Computed values

CoNiRhV (Pmmm, #47) by r2SCAN → incompressibility 216 GPa